Relaxed structures from a DFT study of N on Si's site next to Pt on Si's site in Si (Fd-3m)

They can include metastable forms and reference structures, such as a clean host or a free molecule. Learned potentials proposed many of the starting structures, and made any amorphous part.

A periodic cell (NPtSi254, charge +1), relaxed in HSE06:
256
Lattice="-10.8781 10.8781 10.8781 10.8781 -10.8781 10.8781 10.8781 10.8781 -10.8781" pbc="T T T"
Si 10.88 10.873 -10.874
Si 9.516 9.514 -9.516
Si 8.159 10.876 -8.153
Si 14.951 6.801 -6.802
Si 6.807 9.517 -6.786
Si 12.228 9.513 -6.8
Si 10.87 5.438 -5.433
Si 8.169 8.154 -5.421
Si 13.593 8.16 -5.44
Si 5.456 10.882 -5.422
Si 14.958 4.084 -4.074
Si 6.797 6.789 -4.082
Si 12.239 6.804 -4.071
Si 4.083 9.521 -4.077
Si 9.541 9.519 -4.051
Si 6.825 12.24 -4.052
Si 10.87 2.726 -2.721
Si 8.161 5.44 -2.719
Si 13.597 5.448 -2.71
Si 5.442 8.156 -2.722
Si 10.912 8.162 -2.678
Si 2.721 10.883 -2.72
Si 8.203 10.881 -2.672
Si 5.443 13.615 -2.73
Si 4.079 1.358 -1.36
Si 14.951 1.357 -1.357
Si 20.394 1.354 -1.35
Si 1.365 4.081 -1.35
Si 6.797 4.076 -1.369
Si 12.239 4.088 -1.355
Si 17.688 4.057 -1.372
Si 4.081 6.791 -1.368
Si 9.523 6.805 -1.354
Si 1.363 9.524 -1.357
Si 6.802 9.519 -1.358
Si 4.08 12.251 -1.368
Si 5.443 0.004 0
Si 2.724 2.718 0.004
Si 8.169 2.737 -0.005
Si 13.593 2.719 0.002
Si 19.037 2.711 0.007
Si 0.008 5.438 0.007
Si 5.442 5.436 -0.003
Si 16.334 5.407 -0.017
Si 10.912 5.48 0.004
Si 2.721 8.155 -0.004
Si 8.159 8.161 0.003
Si 0.001 10.882 0.002
Si 5.438 10.882 -0.005
Si 2.716 13.615 -0.017
Si 2.715 19.032 0
Si 4.08 -1.361 1.36
Si 9.516 -1.357 1.356
Si 14.958 -1.36 1.358
Si 1.358 1.361 1.362
Si 6.807 1.373 1.358
Si 12.228 1.359 1.354
Si 17.674 1.357 1.366
Si 4.083 4.081 1.362
Si 9.541 4.107 1.36
Si 14.959 4.078 1.357
Si 1.363 6.801 1.366
Si 6.802 6.8 1.36
Si 12.302 6.863 1.369
Si -1.358 9.516 1.357
Si 4.079 9.517 1.358
Si 9.518 9.522 1.363
Si 1.36 12.248 1.354
Si 6.799 12.236 1.36
Si 4.076 14.959 1.356
Si 1.346 17.668 1.358
Si 10.88 -2.715 2.715
Si 16.321 -2.719 2.723
Si 2.719 0 2.722
Si 8.159 0.005 2.717
Si 13.597 0.003 2.719
Si -0.004 2.723 2.724
Si 5.456 2.737 2.723
Si 10.878 2.726 2.719
Si 16.315 2.719 2.724
Si 2.721 5.438 2.725
Si 13.602 5.444 2.714
Si 8.203 5.487 2.723
Si 0.001 8.16 2.724
Si 5.438 8.154 2.723
Si 10.983 8.287 2.711
Si 2.716 10.878 2.719
Si 8.159 10.884 2.726
Si -0.007 13.597 2.719
Si 5.434 13.596 2.715
Si 2.714 16.316 2.717
Si -0.018 19.019 2.723
Si 9.516 -4.07 4.073
Si 14.957 -4.08 4.078
Si 6.796 -1.354 4.076
Si 12.236 -1.357 4.08
Si -1.363 1.362 4.085
Si 4.084 1.37 4.078
Si 9.515 1.365 4.082
Si 14.962 1.359 4.089
Si 1.357 4.082 4.085
Si 6.825 4.106 4.081
Si 12.24 4.086 4.077
Si -1.369 6.804 4.077
Si 4.08 6.79 4.092
Si 9.592 6.874 4.068
Si 1.36 9.513 4.089
Si 6.799 9.518 4.078
Si -1.367 12.235 4.077
Si 4.076 12.239 4.08
Si 9.487 12.261 4.102
Si 1.354 14.96 4.082
Si 6.789 14.959 4.073
Si -1.387 17.65 4.081
Si 8.159 -2.713 5.43
Si 13.602 -2.715 5.437
Si 0 0 5.445
Si 5.437 0.004 5.438
Si 10.875 0.005 5.442
Si -2.719 2.726 5.447
Si 2.72 2.719 5.445
Si 8.159 2.728 5.445
Si 13.598 2.726 5.438
Si -0.006 5.438 5.447
Si 10.889 5.462 5.428
Si -2.761 8.162 5.405
Si 8.172 8.167 5.432
Si -0.007 10.878 5.438
Si 5.434 10.873 5.437
Si -2.742 13.587 5.428
Si 2.714 13.601 5.442
Si 5.432 16.316 5.43
Si 10.863 -5.414 5.454
Si 5.443 5.428 5.457
Si 2.716 8.141 5.456
Si 8.133 13.613 5.454
Si 12.248 6.874 6.724
Si -4.155 12.227 6.724
Si 9.514 -6.794 6.803
Si 6.81 -4.091 6.776
Si 12.243 -4.07 6.801
Si 4.081 -1.362 6.797
Si 9.513 -1.361 6.804
Si 1.362 1.357 6.806
Si 6.793 1.358 6.807
Si 12.235 1.365 6.801
Si -1.354 4.073 6.813
Si 4.078 4.056 6.827
Si 9.524 4.094 6.793
Si 14.956 4.107 6.775
Si -4.085 6.805 6.793
Si 1.358 6.772 6.826
Si 6.808 6.8 6.796
Si -1.388 9.519 6.775
Si 4.076 9.514 6.801
Si 9.541 9.524 6.776
Si 1.354 12.24 6.801
Si 6.789 12.232 6.801
Si -1.375 14.952 6.793
Si 13.595 -5.452 8.146
Si 5.456 -2.737 8.127
Si 13.594 5.487 8.114
Si -0.018 8.154 8.148
Si 10.885 8.167 8.144
Si -2.767 10.881 8.114
Si 8.171 10.88 8.146
Si -5.448 13.59 8.145
Si 10.863 -8.143 8.184
Si 8.159 -5.44 8.158
Si 10.886 -2.713 8.158
Si 2.724 -0.005 8.164
Si 8.149 0 8.168
Si 0.011 2.709 8.181
Si 5.435 2.685 8.2
Si 10.872 2.728 8.157
Si -2.72 5.44 8.156
Si 2.716 5.394 8.206
Si 8.158 5.436 8.159
Si -5.442 8.161 8.157
Si 5.442 8.156 8.156
Si 2.714 10.876 8.158
Si 5.432 13.589 8.158
Si 4.125 -4.08 9.517
Si 9.54 -4.091 9.506
Si 6.8 -1.406 9.517
Si 9.509 1.358 9.523
Si -4.07 4.076 9.52
Si 6.793 4.074 9.524
Si 12.236 4.106 9.491
Si -6.8 6.8 9.514
Si -1.357 6.789 9.52
Si 4.078 6.795 9.52
Si 9.521 6.8 9.509
Si -9.517 9.518 9.518
Si -4.081 9.519 9.514
Si 1.346 9.517 9.51
Si 6.806 9.516 9.51
Si -1.387 12.24 9.491
Si 1.424 -1.35 9.583
Si -1.286 1.349 9.593
Si 4.069 1.295 9.582
Si 1.37 4.005 9.593
Si 2.886 -2.672 10.926
Si 8.19 -2.737 10.861
Si 5.391 -0.167 10.926
Si -2.706 2.712 10.887
Si 8.117 2.685 10.882
Si -5.437 5.436 10.875
Si 0.007 5.425 10.887
Si 5.436 5.438 10.881
Si 10.86 5.428 10.873
Si -2.717 8.156 10.875
Si 2.715 8.159 10.874
Si 8.161 8.156 10.875
Si -0.018 10.882 10.861
Si 5.443 10.877 10.874
Si 0.105 -0.009 11.006
Si 2.728 2.614 11.006
Si 9.513 -6.794 12.237
Si 6.8 -4.08 12.191
Si 6.734 1.295 12.247
Si -1.338 4.057 12.244
Si 4.075 4.079 12.241
Si 9.49 4.056 12.238
Si -4.072 6.791 12.236
Si 1.361 6.799 12.238
Si 6.797 6.795 12.238
Pt 3.876 -1.156 12.441
Si 1.499 1.22 12.55
Si 5.391 -2.672 13.431
Si 8.149 -5.43 13.598
Si 8.153 -0.005 13.593
Si 5.31 2.614 13.589
Si 0.013 2.706 13.647
Si -2.707 5.427 13.6
Si 2.713 5.438 13.604
Si 8.111 5.394 13.601
Si -5.436 8.155 13.596
N 2.49 0.229 13.826
Si 1.499 -1.048 14.817
Si 3.767 1.22 14.817
Si 4.069 -4.015 14.892
Si 6.734 -1.35 14.892
Si 6.723 4.005 14.946
Si 6.793 -6.79 14.956
Si 1.336 4.11 14.98
Si 2.728 -2.591 16.212
Si 5.31 -0.009 16.212
Si 5.435 -5.398 16.283
Si 0.013 0.05 16.304
Si 2.67 2.706 16.304
Si 5.43 5.425 16.31
Si 4.075 -1.356 17.677
Si 1.336 1.383 17.707
Si 4.073 4.057 17.654
Si 2.713 0.006 19.035

A periodic cell (NPtSi254, charge +1), relaxed in DD-r2SCAN (8.5% exact exchange):
256
Lattice="-10.8755 10.8755 10.8755 10.8755 -10.8755 10.8755 10.8755 10.8755 -10.8755" pbc="T T T"
Si 10.876 10.871 -10.871
Si 9.513 9.512 -9.513
Si 8.156 10.873 -8.151
Si 14.947 6.799 -6.8
Si 6.805 9.515 -6.785
Si 12.224 9.51 -6.798
Si 10.866 5.436 -5.432
Si 8.166 8.151 -5.421
Si 13.59 8.158 -5.439
Si 5.454 10.878 -5.42
Si 14.954 4.082 -4.074
Si 6.795 6.787 -4.081
Si 12.236 6.802 -4.07
Si 4.081 9.518 -4.076
Si 9.537 9.517 -4.052
Si 6.823 12.236 -4.052
Si 10.866 2.724 -2.72
Si 8.158 5.438 -2.718
Si 13.593 5.445 -2.711
Si 5.44 8.154 -2.721
Si 10.906 8.159 -2.68
Si 2.72 10.88 -2.719
Si 8.2 10.878 -2.672
Si 5.442 13.611 -2.729
Si 4.077 1.358 -1.36
Si 14.947 1.356 -1.357
Si 20.389 1.354 -1.35
Si 1.364 4.08 -1.35
Si 6.795 4.075 -1.369
Si 12.236 4.086 -1.354
Si 17.683 4.057 -1.37
Si 4.08 6.789 -1.367
Si 9.52 6.802 -1.354
Si 1.362 9.521 -1.357
Si 6.8 9.516 -1.358
Si 4.079 12.247 -1.367
Si 5.441 0.004 0
Si 2.722 2.717 0.004
Si 8.166 2.735 -0.005
Si 13.59 2.717 0.002
Si 19.032 2.71 0.007
Si 0.007 5.437 0.007
Si 5.44 5.435 -0.003
Si 16.329 5.407 -0.016
Si 10.906 5.476 0.003
Si 2.719 8.153 -0.003
Si 8.157 8.159 0.003
Si 0 10.879 0.002
Si 5.437 10.879 -0.004
Si 2.715 13.611 -0.016
Si 2.714 19.028 0
Si 4.079 -1.361 1.36
Si 9.513 -1.357 1.356
Si 14.954 -1.36 1.358
Si 1.358 1.36 1.362
Si 6.804 1.371 1.359
Si 12.224 1.358 1.354
Si 17.669 1.356 1.365
Si 4.081 4.08 1.362
Si 9.537 4.104 1.36
Si 14.955 4.076 1.357
Si 1.362 6.799 1.365
Si 6.8 6.799 1.36
Si 12.295 6.859 1.369
Si -1.359 9.513 1.357
Si 4.077 9.514 1.358
Si 9.515 9.519 1.363
Si 1.359 12.244 1.354
Si 6.797 12.233 1.36
Si 4.075 14.956 1.356
Si 1.346 17.664 1.359
Si 10.876 -2.715 2.715
Si 16.317 -2.719 2.723
Si 2.718 -0.001 2.722
Si 8.157 0.005 2.717
Si 13.594 0.002 2.719
Si -0.003 2.721 2.724
Si 5.453 2.736 2.722
Si 10.875 2.725 2.719
Si 16.311 2.717 2.723
Si 2.72 5.437 2.724
Si 13.599 5.443 2.714
Si 8.2 5.484 2.722
Si 0 8.158 2.723
Si 5.437 8.152 2.723
Si 10.979 8.284 2.711
Si 2.715 10.875 2.719
Si 8.157 10.881 2.725
Si -0.007 13.593 2.719
Si 5.433 13.592 2.715
Si 2.713 16.312 2.717
Si -0.018 19.015 2.722
Si 9.513 -4.07 4.073
Si 14.953 -4.079 4.077
Si 6.794 -1.354 4.075
Si 12.233 -1.357 4.079
Si -1.363 1.362 4.084
Si 4.083 1.369 4.078
Si 9.513 1.364 4.081
Si 14.958 1.358 4.088
Si 1.356 4.08 4.084
Si 6.823 4.105 4.08
Si 12.237 4.085 4.076
Si -1.368 6.802 4.077
Si 4.079 6.789 4.091
Si 9.588 6.871 4.068
Si 1.359 9.511 4.088
Si 6.797 9.516 4.077
Si -1.367 12.232 4.076
Si 4.075 12.235 4.079
Si 9.486 12.257 4.101
Si 1.354 14.956 4.081
Si 6.787 14.956 4.073
Si -1.387 17.646 4.08
Si 8.156 -2.713 5.43
Si 13.598 -2.715 5.436
Si 0 -0.001 5.444
Si 5.435 0.004 5.437
Si 10.872 0.004 5.44
Si -2.718 2.724 5.446
Si 2.718 2.718 5.444
Si 8.157 2.727 5.444
Si 13.594 2.725 5.437
Si -0.006 5.436 5.446
Si 10.886 5.46 5.427
Si -2.759 8.159 5.406
Si 8.17 8.165 5.431
Si -0.007 10.875 5.437
Si 5.433 10.871 5.436
Si -2.742 13.583 5.427
Si 2.713 13.597 5.44
Si 5.43 16.312 5.43
Si 10.86 -5.414 5.453
Si 5.442 5.428 5.455
Si 2.715 8.14 5.455
Si 8.131 13.609 5.453
Si 12.244 6.871 6.724
Si -4.154 12.224 6.724
Si 9.511 -6.793 6.802
Si 6.807 -4.09 6.776
Si 12.239 -4.069 6.799
Si 4.08 -1.362 6.796
Si 9.511 -1.361 6.801
Si 1.361 1.357 6.804
Si 6.792 1.357 6.806
Si 12.232 1.364 6.8
Si -1.354 4.072 6.812
Si 4.077 4.056 6.824
Si 9.521 4.092 6.792
Si 14.952 4.104 6.775
Si -4.085 6.802 6.792
Si 1.357 6.77 6.824
Si 6.806 6.798 6.794
Si -1.387 9.517 6.775
Si 4.075 9.512 6.8
Si 9.537 9.522 6.776
Si 1.353 12.237 6.8
Si 6.787 12.229 6.799
Si -1.375 14.948 6.792
Si 13.591 -5.45 8.145
Si 5.453 -2.735 8.127
Si 13.591 5.484 8.113
Si -0.018 8.151 8.147
Si 10.882 8.165 8.143
Si -2.767 10.878 8.113
Si 8.168 10.877 8.145
Si -5.447 13.587 8.143
Si 10.86 -8.142 8.181
Si 8.156 -5.438 8.156
Si 10.883 -2.713 8.156
Si 2.723 -0.005 8.162
Si 8.148 0 8.164
Si 0.01 2.708 8.179
Si 5.434 2.687 8.196
Si 10.869 2.727 8.155
Si -2.72 5.438 8.155
Si 2.715 5.394 8.204
Si 8.156 5.435 8.157
Si -5.441 8.159 8.156
Si 5.44 8.153 8.154
Si 2.713 10.873 8.156
Si 5.43 13.586 8.156
Si 4.121 -4.08 9.515
Si 9.536 -4.09 9.505
Si 6.798 -1.403 9.515
Si 9.507 1.357 9.521
Si -4.07 4.075 9.518
Si 6.791 4.073 9.522
Si 12.232 4.105 9.49
Si -6.798 6.799 9.512
Si -1.357 6.787 9.518
Si 4.077 6.793 9.518
Si 9.518 6.799 9.507
Si -9.515 9.516 9.516
Si -4.081 9.516 9.512
Si 1.346 9.515 9.508
Si 6.804 9.514 9.509
Si -1.387 12.236 9.49
Si 1.42 -1.351 9.578
Si -1.287 1.349 9.591
Si 4.069 1.298 9.578
Si 1.369 4.005 9.591
Si 2.876 -2.675 10.92
Si 8.186 -2.735 10.859
Si 5.393 -0.159 10.92
Si -2.706 2.712 10.884
Si 8.117 2.687 10.878
Si -5.436 5.435 10.873
Si 0.006 5.424 10.884
Si 5.434 5.436 10.878
Si 10.858 5.428 10.871
Si -2.717 8.154 10.873
Si 2.714 8.156 10.872
Si 8.158 8.153 10.873
Si -0.018 10.878 10.859
Si 5.441 10.874 10.872
Si 0.104 -0.009 11.003
Si 2.727 2.614 11.003
Si 9.511 -6.794 12.234
Si 6.798 -4.08 12.192
Si 6.735 1.298 12.244
Si -1.339 4.056 12.241
Si 4.074 4.078 12.239
Si 9.489 4.056 12.236
Si -4.072 6.789 12.233
Si 1.36 6.797 12.235
Si 6.795 6.793 12.235
Pt 3.892 -1.175 12.421
Si 1.498 1.22 12.546
Si 5.393 -2.675 13.436
Si 8.148 -5.431 13.595
Si 8.15 -0.005 13.589
Si 5.309 2.614 13.586
Si 0.012 2.705 13.642
Si -2.708 5.426 13.597
Si 2.712 5.436 13.601
Si 8.109 5.394 13.597
Si -5.435 8.153 13.593
N 2.484 0.233 13.828
Si 1.498 -1.048 14.815
Si 3.766 1.22 14.815
Si 4.069 -4.017 14.893
Si 6.735 -1.351 14.893
Si 6.722 4.005 14.944
Si 6.792 -6.789 14.952
Si 1.336 4.107 14.977
Si 2.727 -2.592 16.209
Si 5.309 -0.009 16.209
Si 5.434 -5.399 16.282
Si 0.012 0.048 16.301
Si 2.67 2.705 16.3
Si 5.428 5.424 16.306
Si 4.074 -1.356 17.673
Si 1.336 1.382 17.702
Si 4.071 4.056 17.651
Si 2.712 0.006 19.031

A periodic cell (NPtSi254, charge +1), relaxed in r2SCAN:
256
Lattice="-10.8885 10.8885 10.8885 10.8885 -10.8885 10.8885 10.8885 10.8885 -10.8885" pbc="T T T"
Si 10.889 10.884 -10.884
Si 9.524 9.524 -9.525
Si 8.166 10.886 -8.161
Si 14.965 6.807 -6.808
Si 6.812 9.526 -6.793
Si 12.239 9.522 -6.806
Si 10.879 5.442 -5.439
Si 8.175 8.161 -5.428
Si 13.606 8.168 -5.445
Si 5.46 10.891 -5.427
Si 14.972 4.087 -4.079
Si 6.802 6.796 -4.086
Si 12.25 6.81 -4.075
Si 4.086 9.53 -4.081
Si 9.548 9.528 -4.058
Si 6.831 12.251 -4.057
Si 10.879 2.727 -2.724
Si 8.167 5.444 -2.722
Si 13.609 5.451 -2.715
Si 5.446 8.163 -2.724
Si 10.918 8.168 -2.685
Si 2.723 10.893 -2.723
Si 8.209 10.891 -2.675
Si 5.448 13.627 -2.731
Si 4.082 1.359 -1.361
Si 14.965 1.358 -1.359
Si 20.413 1.356 -1.352
Si 1.365 4.085 -1.352
Si 6.803 4.08 -1.37
Si 12.25 4.091 -1.356
Si 17.704 4.063 -1.371
Si 4.084 6.797 -1.368
Si 9.531 6.81 -1.356
Si 1.363 9.533 -1.359
Si 6.808 9.527 -1.359
Si 4.083 12.261 -1.369
Si 5.447 0.003 0
Si 2.726 2.72 0.004
Si 8.175 2.738 -0.005
Si 13.606 2.721 0.002
Si 19.054 2.714 0.006
Si 0.007 5.444 0.006
Si 5.446 5.442 -0.003
Si 16.348 5.415 -0.015
Si 10.918 5.481 0.003
Si 2.722 8.162 -0.004
Si 8.167 8.169 0.003
Si 0 10.892 0.002
Si 5.444 10.892 -0.004
Si 2.718 13.627 -0.016
Si 2.717 19.05 0
Si 4.084 -1.363 1.361
Si 9.524 -1.359 1.358
Si 14.972 -1.361 1.36
Si 1.36 1.361 1.363
Si 6.812 1.373 1.36
Si 12.239 1.36 1.356
Si 17.69 1.358 1.367
Si 4.086 4.085 1.364
Si 9.548 4.108 1.362
Si 14.973 4.081 1.359
Si 1.363 6.807 1.367
Si 6.808 6.807 1.361
Si 12.308 6.865 1.369
Si -1.36 9.525 1.359
Si 4.082 9.526 1.36
Si 9.526 9.531 1.365
Si 6.805 12.248 1.362
Si 1.361 12.259 1.356
Si 4.08 14.973 1.358
Si 1.348 17.686 1.36
Si 10.889 -2.718 2.718
Si 16.336 -2.722 2.726
Si 2.721 -0.001 2.725
Si 8.166 0.005 2.72
Si 13.61 0.002 2.722
Si -0.003 2.724 2.727
Si 5.46 2.739 2.725
Si 10.888 2.728 2.722
Si 16.33 2.721 2.726
Si 2.723 5.443 2.727
Si 13.615 5.45 2.717
Si 8.209 5.491 2.725
Si 0 8.168 2.726
Si 5.443 8.162 2.726
Si 10.992 8.293 2.714
Si 2.718 10.888 2.722
Si 8.167 10.894 2.728
Si -0.007 13.61 2.722
Si 5.439 13.609 2.718
Si 2.716 16.332 2.72
Si -0.018 19.038 2.726
Si 9.525 -4.075 4.078
Si 14.97 -4.084 4.082
Si 6.802 -1.356 4.081
Si 12.248 -1.359 4.084
Si -1.364 1.363 4.088
Si 4.088 1.37 4.083
Si 9.524 1.366 4.086
Si 14.976 1.36 4.093
Si 1.358 4.085 4.088
Si 6.831 4.109 4.085
Si 12.251 4.09 4.081
Si -1.37 6.81 4.082
Si 4.083 6.797 4.095
Si 9.599 6.879 4.073
Si 1.361 9.522 4.093
Si 6.805 9.528 4.082
Si -1.369 12.247 4.081
Si 4.08 12.25 4.084
Si 9.498 12.272 4.106
Si 1.355 14.974 4.086
Si 6.796 14.973 4.078
Si -1.388 17.667 4.085
Si 8.166 -2.716 5.437
Si 13.614 -2.718 5.443
Si 5.442 0.004 5.443
Si 10.885 0.004 5.447
Si 8.167 2.73 5.45
Si 13.61 2.728 5.444
Si 10.899 5.467 5.434
Si -2.76 8.168 5.414
Si 8.179 8.175 5.438
Si -0.007 10.888 5.444
Si 5.439 10.884 5.443
Si -2.746 13.599 5.434
Si 2.717 13.613 5.447
Si 5.437 16.332 5.436
Si 10.873 -5.421 5.459
Si 0 -0.001 5.45
Si -2.721 2.727 5.453
Si 2.722 2.721 5.451
Si -0.006 5.442 5.453
Si 5.448 5.435 5.461
Si 2.718 8.15 5.462
Si 8.142 13.625 5.459
Si 12.259 6.879 6.733
Si -4.159 12.239 6.733
Si 9.522 -6.801 6.81
Si 6.815 -4.094 6.785
Si 12.254 -4.075 6.808
Si 4.085 -1.364 6.804
Si 9.523 -1.363 6.809
Si 1.363 1.358 6.813
Si 6.8 1.359 6.813
Si 12.246 1.366 6.808
Si -1.356 4.077 6.82
Si 4.081 4.062 6.831
Si 9.532 4.097 6.8
Si 14.97 4.108 6.784
Si -4.089 6.81 6.801
Si 1.359 6.779 6.832
Si 6.814 6.807 6.802
Si -1.387 9.528 6.784
Si 4.08 9.524 6.808
Si 9.548 9.533 6.784
Si 6.796 12.244 6.808
Si 1.355 12.252 6.808
Si -1.376 14.966 6.8
Si 5.459 -2.738 8.138
Si 13.607 5.491 8.123
Si -2.77 10.891 8.123
Si 10.873 -8.152 8.19
Si 13.607 -5.457 8.155
Si 8.166 -5.445 8.166
Si 10.896 -2.716 8.166
Si 2.726 -0.005 8.172
Si 8.159 0 8.173
Si 0.01 2.711 8.189
Si 5.441 2.691 8.204
Si 10.882 2.73 8.165
Si -2.723 5.444 8.165
Si 2.718 5.4 8.213
Si 8.166 5.442 8.167
Si -5.448 8.169 8.165
Si -0.017 8.161 8.157
Si 5.446 8.163 8.164
Si 10.895 8.175 8.153
Si 2.716 10.886 8.166
Si 8.177 10.891 8.155
Si -5.454 13.603 8.153
Si 5.437 13.602 8.166
Si 4.123 -4.084 9.527
Si 9.547 -4.094 9.517
Si 6.805 -1.402 9.527
Si 9.519 1.359 9.532
Si -4.075 4.08 9.529
Si 6.799 4.078 9.533
Si 12.247 4.109 9.501
Si -6.806 6.807 9.524
Si -1.359 6.796 9.529
Si 4.082 6.801 9.529
Si 9.53 6.807 9.518
Si -9.527 9.528 9.527
Si -4.086 9.527 9.524
Si 1.348 9.526 9.52
Si 6.812 9.525 9.52
Si -1.388 12.251 9.501
Si 1.42 -1.353 9.588
Si 4.074 1.301 9.588
Si -1.289 1.35 9.602
Si 1.371 4.01 9.602
Si 2.875 -2.679 10.932
Si 8.194 -2.738 10.873
Si 5.4 -0.155 10.932
Si -2.709 2.715 10.898
Si 8.128 2.691 10.891
Si -5.442 5.441 10.886
Si 0.006 5.43 10.898
Si 5.441 5.443 10.891
Si 10.871 5.435 10.884
Si -2.721 8.163 10.886
Si 2.718 8.166 10.885
Si 8.168 8.163 10.886
Si -0.018 10.891 10.872
Si 5.447 10.887 10.885
Si 0.103 -0.009 11.015
Si 2.73 2.618 11.015
Si 9.523 -6.802 12.248
Si 6.805 -4.084 12.209
Si -4.076 6.797 12.248
Si 6.803 6.801 12.25
Si 6.744 1.301 12.258
Si -1.34 4.061 12.256
Si 4.079 4.083 12.253
Si 9.501 4.062 12.251
Si 1.362 6.805 12.25
Pt 3.902 -1.181 12.43
Si 1.5 1.221 12.559
Si 5.4 -2.679 13.457
Si 8.159 -5.438 13.611
Si 8.16 -0.005 13.606
Si 5.317 2.617 13.602
Si -2.711 5.432 13.613
Si 2.715 5.443 13.617
Si 8.119 5.4 13.614
Si -5.441 8.162 13.61
Si 0.013 2.708 13.657
N 2.487 0.234 13.845
Si 1.5 -1.052 14.832
Si 3.773 1.221 14.832
Si 4.074 -4.023 14.912
Si 6.744 -1.353 14.912
Si 6.8 -6.798 14.97
Si 6.73 4.01 14.961
Si 1.338 4.111 14.994
Si 2.73 -2.596 16.228
Si 5.317 -0.009 16.229
Si 5.441 -5.407 16.303
Si 0.013 0.046 16.319
Si 2.675 2.708 16.319
Si 5.435 5.43 16.326
Si 4.079 -1.358 17.694
Si 1.338 1.383 17.723
Si 4.076 4.061 17.672
Si 2.715 0.006 19.054
